First-principles data

amorphous InGaZnO4, O atom (neighbours Zn at 1.91 Å (which has 4 O), Zn at 2.01 Å (5 O), In at 2.18 Å (5 O), In at 2.32 Å (6 O); 1.87 Å from the defect) at an O vacancy holding one H (charge +1; as H on metal; the missing O was bonded to 1 In, 1 Ga and 1 Zn; nearest metals In at 1.9 Å, Ga at 2.3 Å, Zn at 2.4 Å, In at 2.8 Å and In at 3.4 Å) / HSE06 on r2SCAN geometries (remark: such values missed their lab check; a learned potential made the glass) / ¹⁷O QCC (C_Q): 2.37 MHz / electric-field-gradient (EFG) asymmetry η: 0.47